Computed values

Compound & Case & Method & Remark & Result \\
\hline
SnO2 (P42/mnm) with Nb on 6.25% of the Sn sites (1.7×10²¹ cm⁻³) & periodic array of neutral dopants, at the undoped r2SCAN lattice, no spin-orbit coupling & HSE06 on r2SCAN geometries & not checked against measurements & dopant scattering potential for electrons (rms matrix element times cell volume, between states 0.82 Å⁻¹ apart and 1.90 eV from the band edge) 46 eV Å³ \\
Ca-doped ZnO (P63mc, 6.25% of Zn sites substituted, 2.6×10²¹ cm⁻³) & periodic dopants in charge state q = 0, undoped lattice parameters from r2SCAN, w/o SOC & LAK on r2SCAN geometries & not checked against measurements & dopant scattering potential for electrons (rms matrix element times cell volume, between states 0.60 Å⁻¹ apart and 1.05 eV from the band edge) 39 eV Å³ \\
β-Ga₂O₃:Si (C2/m, [Si] = 6.3×10²⁰ cm⁻³, on 1.67% of Ga sites) & periodically repeated neutral dopants, site with 4 O neighbors, r2SCAN lattice constants of the pristine host, no SOC & TASK on r2SCAN geometries & not checked against measurements & dopant scattering potential for electrons (rms matrix element times cell volume, between states 0.56 Å⁻¹ apart and 0.92 eV from the band edge) 26 eV Å³ \\
heavily doped InGaZnO₄ (R3m) in which 3.1×10²¹ yttrium atoms per cm³ replace 25% of the zinc atoms & Ga and Zn on separate crystal planes, periodically arranged neutral dopants, cell fixed to the undoped r2SCAN one, spin-orbit interaction omitted & r²SCAN & not checked against measurements & dopant scattering potential for electrons (rms matrix element times cell volume, between states 1.12 Å⁻¹ apart and 2.69 eV from the band edge) 30 eV Å³ \\
Si3Ge (P-4m2) with Sb on 0.694% of the Si sites (2.5×10²⁰ cm⁻³) & ordered alloy, periodic array of neutral dopants, site beside 2 Si and 2 Ge, at the undoped r2SCAN lattice, site symmetry mm2, no spin-orbit coupling & r²SCAN & not checked against measurements; another form is close in energy, and other methods may prefer it & dopant scattering potential for electrons (rms matrix element times cell volume, between states 0.38 Å⁻¹ apart and 0.18 eV from the band edge) 5 eV Å³ \\
3C-SiC (F-43m) with P on 3.7% of the Si sites (1.8×10²¹ cm⁻³) & periodic array of neutral dopants, at the undoped r2SCAN lattice, no spin-orbit coupling & TASK on r2SCAN geometries & not checked against measurements & dopant scattering potential for electrons (rms matrix element times cell volume, between states 0.96 Å⁻¹ apart and 0.89 eV from the band edge) 24 eV Å³ \\
crystalline InAs (F-43m) containing 6.25 Si_In impurities per hundred In sites (1.1×10²¹ cm⁻³) & ordered neutral dopants, r2SCAN+rVV10 lattice parameters of the pristine host, spin-orbit coupling neglected & LAK on r2SCAN geometries & not checked against measurements & dopant scattering potential for electrons (rms matrix element times cell volume, between states 1.03 Å⁻¹ apart and 1.19 eV from the band edge) 60 eV Å³ \\
ZnO (P63mc) with H on 2.78% of the O sites (1.2×10²¹ cm⁻³) & periodic array of neutral dopants, at the undoped r2SCAN lattice, site symmetry 3m, no spin-orbit coupling & HSE06 on r2SCAN geometries & not checked against measurements; another form is close in energy, and other methods may prefer it & dopant scattering potential for electrons (rms matrix element times cell volume, between states 0.60 Å⁻¹ apart and 1.05 eV from the band edge) 170 eV Å³ \\
ZnO (P63mc) with La on 6.25% of the Zn sites (2.6×10²¹ cm⁻³) & periodic array of neutral dopants, at the undoped r2SCAN lattice, no spin-orbit coupling & TASK on r2SCAN geometries & not checked against measurements & dopant scattering potential for electrons (rms matrix element times cell volume, between states 0.60 Å⁻¹ apart and 1.05 eV from the band edge) 66 eV Å³ \\
Ge (Fd-3m) with P on 1.56% of the Ge sites (6.8×10²⁰ cm⁻³) & periodic array of neutral dopants, at the undoped r2SCAN lattice, no spin-orbit coupling, conduction band edge taken at L & HSE06 on r2SCAN geometries & not checked against measurements & dopant scattering potential for electrons (rms matrix element times cell volume, between states 0.96 Å⁻¹ apart and 0.02 eV from the band edge) 110 eV Å³ \\
Y-doped ZnO (P63mc, 6.25% of Zn sites substituted, 2.6×10²¹ cm⁻³) & periodic dopants in charge state q = 0, undoped lattice parameters from r2SCAN, w/o SOC & LAK on r2SCAN geometries & not checked against measurements & dopant scattering potential for electrons (rms matrix element times cell volume, between states 0.60 Å⁻¹ apart and 1.05 eV from the band edge) 30 eV Å³ \\
7.6×10²⁰ cm⁻³ Sn-doped SiC (polytype 3C, F-43m, C-site dopant fraction 1.56%) & periodic dopants in charge state q = 0, undoped lattice parameters from r2SCAN, w/o SOC & TASK on r2SCAN geometries & not checked against measurements & dopant scattering potential for electrons (rms matrix element times cell volume, between states 1.44 Å⁻¹ apart and 0.00 eV from the band edge) 110 eV Å³ \\